Calculated properties

A neutral Ni monovacancy (VNi) in Ni3Ta (Pm-3n) (32-atom cell, Ni-rich growth conditions) was studied in DFT (PBEsol), where its defect formation energy equals 1.49 eV.

Within DFT (PBEsol), neutral antisite Sc on the Ba sublattice (ScBa) in Pt2Sc2Ba (I4/mmm) (25 atoms per supercell, pure elements as reference) is found to have a defect formation energy of 0.72 eV.

Neutral O in an interstitial position (O(i)) in ZrLiCsF6 (P312) (27 atoms per supercell, pure elements as reference) was studied in r2SCAN meta-GGA, where its defect formation energy equals 2.46 eV.

A neutral N vacancy (next to 3 Ge) in SnGe5N8 (I-4) (28-atom cell, from the pure elements) was studied in N12 (remark: doubtful: it includes the strain energy of another functional's geometry), where its defect formation energy equals 2.42 eV.

Within OFR2, a neutral N interstitial in Zr8N7 (C2/m) (30-atom cell, Zr-rich) (remark: doubtful: it includes the strain energy of another functional's geometry) is found to have a defect formation energy of 0.65 eV.

A neutral O interstitial in Li4ZnN2 (R-3m) (28-atom cell, from the pure elements) was studied in SCAN (remark: doubtful: it includes the strain energy of another functional's geometry), where its defect formation energy equals -0.86 eV.

A neutral Ba vacancy in Ba2CrNbO6 (Fm-3m) (40-atom cell, from the pure elements) was studied in DFT (PBEsol) (remark: not the ground state), where its defect formation energy equals 6.15 eV.

Within DFT-LDA, a neutral Zr monovacancy (VZr) in TiZr2GeO8 (C222) (48 atoms per supercell, pure elements as reference) (remark: doubtful: it includes the strain energy of another functional's geometry) is found to have a defect formation energy of 16.43 eV.

Within DFT-LDA, neutral antisite Co on the Si sublattice (CoSi) (site 2 of 3) in Pt3CoCa2Si4 (P-4m2) (30 atoms per supercell, pure elements as reference) (remark: doubtful: it includes the strain energy of another functional's geometry) is found to have a defect formation energy of 1.63 eV.

A neutral Ti monovacancy (VTi) (site 2 of 2) in AlCuTi6 (P-6m2) (24 atoms per supercell, pure elements as reference) was studied in r2SCAN-L (remark: doubtful: it includes the strain energy of another functional's geometry), where its defect formation energy equals 1.78 eV.

Within r2SCAN+SOC, neutral antisite Pd on the Au sublattice (PdAu) (7-fold site) in AgAu2PdBa6 (R3) (30 atoms per supercell, pure elements as reference) (remark: doubtful: it includes the strain energy of another functional's geometry) is found to have a defect formation energy of 0.44 eV.

A neutral Al monovacancy (VAl) in AlZnPtRu (F-43m) (32 atoms per supercell, pure elements as reference) was studied in BEEF-vdW (remark: doubtful: it includes the strain energy of another functional's geometry), where its defect formation energy equals 3.62 eV.

Within DFT (PBEsol), a neutral Mn monovacancy (VMn) in Rh2MnTi3 (P4/mmm) (24 atoms per supercell, pure elements as reference) is found to have a defect formation energy of 1.88 eV.

Within SevenNet-0 (machine-learned potential), a neutral Sn-on-Pt antisite (site 2 of 3) in Ca2MgPt4Sn3 (P-4m2) (30-atom cell, from the pure elements) is found to have a defect formation energy of 1.16 eV.

Within HSE06 hybrid DFT, a neutral Hf monovacancy (VHf) in TiHf6N7 (R-3) (28 atoms per supercell, pure elements as reference) (remark: doubtful: it includes the strain energy of another functional's geometry) is found to have a defect formation energy of 1.35 eV.

Within optPBE-vdW, a neutral Pd monovacancy (VPd) (site 4 of 5) in SnPd14Ti (P4/mmm) (32 atoms per supercell, pure elements as reference) (remark: doubtful: it includes the strain energy of another functional's geometry) is found to have a defect formation energy of 0.74 eV.